- Mg₇Y (space group I4/mmm): r²SCAN average atomic basin volume of yttrium from Bader analysis 22.9 Å3, average atomic basin volume of magnesium from Bader analysis 24.1 Å3
- Be₂₆CeLa (space group F432): r²SCAN Ce 4f orbital occupancy per atom 1.0, normalized first moment of the occupied Ce 4f projected density of states about EF -0.37 eV